When the etch step (*O)3Si(NH2) + HF(g) + HF(g) → (*O)2SiF(NH2) + *OH + HF(g) (HF breaking the Si-O back bond, with a second HF as the proton's relay) on α-cristobalite SiO2(101) with 4.9 NH2 per nm² (1.63 nm² cell) is calculated with r2SCAN+rVV10 (remark: the surface is metastable, as it has a lower form), the post-reaction outward dipole of the simulation cell minus that of the pre-reaction surface (any gas-phase product excluded) is -0.33 e Å.
When the etch step (*Ge)(*GeF)(*Si)SiF → the surface without it + SiF2(g) (SiF2 leaving, with its neighbour's F; once the site has reacted with 1 F2) on Si0.5Ge0.5(100) p(2×2), clean, with buckled (asymmetric) dimers (1.22 nm² cell) is calculated with r2SCAN+rVV10 (remark: for the first to leave a perfect terrace; one random arrangement of the alloy), the post-reaction outward dipole of the simulation cell minus that of the pre-reaction surface (any gas-phase product excluded) is 0.35 e Å.
We ran r2SCAN+rVV10 on the etch step (*Ge)GeHF2 + HF(g) + H2O(g) → *GeH + GeHF3(g) + H2O(g) (HF breaking the last Ge-Ge back bond, with H2O as the proton's relay) on Ge(111):H (1 H per top Ge) (1.25 nm² cell) and found that its out-of-plane dipole change per cell at the transition state (relative to the surface before reaction, positive outwards) is 0.04 e Å, its transition-state Hirshfeld charge of the reacting fluorine atom is -0.26 e, its transition-state Hirshfeld charge of the reacting oxygen atom is -0.14 e and its post-reaction outward dipole of the simulation cell minus that of the pre-reaction surface (any gas-phase product excluded) is 0.27 e Å.
When the etch step (*Si)2(*SiF)SiF + CF2(g) → (*Si)(*SiF)SiF-CF2-*Si (CF2 inserting into the Si-Si back bond) on Si(100)-2×1 with the dangling bond of every dimer atom saturated by one F (1.18 nm² cell) is calculated with r2SCAN+rVV10, the out-of-plane dipole change per cell at the transition state (relative to the surface before reaction, positive outwards) is 0.06 e Å, the transition-state Hirshfeld charge of the reacting carbon atom is 0.10 e and the change in outward dipole moment per cell from the initial surface to the adsorbed products is -0.08 e Å.
When the etch step (*N)(*O)2Si(NH2) + HCl(g) → (*N)(*O)2SiCl + NH3(g) (HCl replacing NH2) on amorphous Si2N2O with 1.7 NH2, 3.4 OH and 3.4 NH per nm² (at the Si that starts bonded to O at 1.63, O at 1.64, N at 1.71 and N at 1.72 Å, whose 1.71 Å bond breaks, 1.18 nm² cell) is calculated with r2SCAN+rVV10 (remark: one patch of a glass that a learned potential made; one site of one small amorphous model; the saddle covers only a later part of the step; the surface is metastable, as it has a lower form), the out-of-plane dipole change per cell at the transition state (relative to the surface before reaction, positive outwards) is -0.01 e Å, the transition-state Hirshfeld charge of the reacting silicon atom is 0.51 e, the transition-state Hirshfeld charge of the reacting nitrogen atom is -0.15 e, the transition-state Hirshfeld charge of the reacting chlorine atom is -0.15 e and the transition-state Hirshfeld charge of the reacting hydrogen atom is 0.14 e.